Computed values

crystal	symmetry	method	result
Y2H2BrCl3	P3m1	hybrid DFT (HSE06)	theoretical smallest direct gap 5.12 eV; theoretical band gap including spin-orbit coupling 5.05 eV
Ba2Cu(OH)6	No. 14	DFT (r2SCAN)	m_h* along b 12 mₑ; hole effective mass m_h* at 26° from the (100) normal 47 mₑ
Sr3Fe2GeO9	No. 164	r2SCAN+U	total magnetic moment per atom 0.56 μB per atom
CuMnSe2	P1	DFT (r2SCAN)	formation enthalpy -0.52 eV/atom
KNaSO4	No. 164	DFT (r2SCAN)	size of the S NMR quadrupolar coupling C_Q 3.08 MHz; max. NQR freq. (S) 1.54 MHz
La4RhPtTe2	No. 10	r2SCAN+rVV10	main component V_zz of the EFG tensor at Rh -2.52 ×10²¹ V/m²; quadrupole asymmetry parameter for rhodium 0.03
YCuZnP2	No. 156	DFT (r2SCAN)	average QTAIM charge of Y 1.83 e; average QTAIM charge of Cu 0.24 e; average QTAIM charge of Zn 0.65 e; average QTAIM charge of P -1.36 e
KCrAs2O7	P-1	r2SCAN+U	average QTAIM charge of K 0.89 e; average QTAIM charge of Cr 1.98 e; average QTAIM charge of As 2.82 e; average QTAIM charge of O -1.22 e
Sr2Pd3AgAl4	No. 115	DFT (r2SCAN)	average QTAIM charge of Sr 1.39 e; average QTAIM charge of Pd -2.21 e; average QTAIM charge of Ag -1.30 e; average QTAIM charge of Al 1.29 e
Ca3AuSi3	No. 12	DFT (r2SCAN)	average volume of calcium atoms by Bader partitioning 14.4 Å3; average volume of gold atoms by Bader partitioning 28.9 Å3; average volume of silicon atoms by Bader partitioning 28.7 Å3
PbBi2Te2Se2	No. 166	r2SCAN+rVV10 shifted to the HSE06 gap	ordinary index n_o at 589 nm (E ⊥ c) 6.69; c-axis refractive index at 589 nm 5.62
Ba2CuSb2	No. 12	r2SCAN+rVV10	ε_2^inter(3 eV) 9.6; ε_2^inter(5 eV) 7.1